- Hf2O [Pnnm], (001)-oriented surface, 7.9 Å slab: vdW-DF-cx calculated band gap Eg 0.00 eV
- In3Ga3S8 [Imm2], neutral In vacancy (4-fold site), periodic cell with 28 atoms: LDA N(E) within ~0.4 eV of EF 0.115 states/eV per atom
- Zn2SSe [Pmm2], neutral Li at an interstitial site, periodic cell with 24 atoms: r²SCAN largest displacement of a host atom 0.183 Å
- K4Ta3BiO12 [Im-3m], neutral O vacancy (next to 1 Bi and 1 Ta), 40-atom cell, from the pure elements: SevenNet-0 (machine-learned potential) energy of formation 1.09 eV
- LaHfRh2 [P4/mmm], (110)-oriented surface, 4.6 Å slab: HSE06 (remark: doubtful) N(E) within ~0.2 eV of EF 0.549 states/eV per atom
- Mo2SeTe3 [Cm], two-dimensional crystal, 3L: rVV10 cleavage energy Ecl 0.48 J m-2
- Hg8STe7 [Fmm2]: r²SCAN unit-cell parameter a 9.182 Å, b lattice parameter 18.36 Å, lattice parameter c 12.97 Å
- Ba2NiCu [R3m], (11-20)-oriented surface, 8.6 Å slab: r²SCAN N(E) within ~0.2 eV of EF 0.813 states/eV per atom
- Cd3HgS2Se2 [R3m], (11-20)-oriented surface, 8.4 Å slab: r²SCAN surface energy γ 0.33 J m-2
- Hf2TiVTa4Ge4 [Amm2]: LDA (remark: doubtful: it includes the strain energy of another functional's geometry) formation energy -0.45 eV/atom
- HgZn4STe4 [R3m], (11-20)-oriented surface, 4.3 Å slab: HSE06 calculated band gap Eg 2.98 eV
- ZnAs2 [P4_32_12], (001)-oriented surface, 14.5 Å slab: SCAN+rVV10 E_vac − E_CBM 3.60 eV
- La2Pt2Ge3 [P2_1/m], Ga incorporated on the Ge sublattice (3-fold site), 1 of 12 replaced: r²SCAN unit-cell parameter a 4.410 Å, b lattice parameter 7.152 Å, lattice parameter c 9.621 Å, ⟨d⟩ from the doped site to its 3 NNs 2.535 Å, volume change per atom 0.103 %
- MoInO4 [C2/c]: SCAN+rVV10 (remark: doubtful: it includes the strain energy of another functional's geometry) formation energy -1.99 eV/atom
- Nb4MnRuIr6 [C2/m]: PET-OMat-S (machine-learned potential) Voigt–Reuss–Hill shear modulus 123.3 GPa, Young's modulus (Voigt–Reuss–Hill average) 316.9 GPa, frequency of the highest optical mode at Γ in the computed cell 232.8 cm-1, alloy formation enthalpy from the Cmmm parent compounds Nb2RuIr3 and Nb2MnIr3 0.125 meV atom⁻¹, ν_VRH 0.285, speed of sound (longitudinal, polycrystalline) 5.189 km/s
- Na2LiTlCl6 [R3], neutral Cl vacancy (site 1 of 2), periodic cell with 40 atoms: LDA net μ_spin per cell 1 μB, maximum local spin moment 0.302 μB